Simulation summary

r2SCAN meta-GGA run on ZrPtGa2 (Pnma), (001) surface, 9.8 Å film finished: surface energy = 1.90 J/m2
r2SCAN meta-GGA run on Au4 In2 Sb1 (R-3m, #166), (0001) slab, t_film = 13.2 Å finished: surface energy = 0.90 J/m2
r2SCAN meta-GGA run on Os1 P4 Ru1 (P2/m, #10), (110) slab, t_film = 10.1 Å finished: surface energy = 1.70 J/m2
SevenNet-l3i5 (machine-learned potential) run on B6 Hf1 V2 (P6/mmm, #191), (10-10) slab, t_film = 18.2 Å finished: surface energy = 2.83 J/m2